With RPBE//r²SCAN+rVV10, we obtain for the reaction GeH4(g) + H* → GeH3* + H2(g) (exchange with a surface group; the molecule's Ge atom gives one of its own H atoms to the leaving group, and takes the surface's) at a surface Si atom on H-covered Si(001)-2×1, strained by +1.5% in its plane (2.44 nm² cell) (remark: not checked against measurements; a lower path may exist) a forward reaction barrier from the adsorbed state of 1.93 eV, an energy of the transition state above the separated reactants of 2.11 eV, a reverse activation barrier measured from the adsorbed final state of 2.21 eV and an overall barrier height, largest energy difference between any state and a later, higher one, counting desorption of 2.11 eV.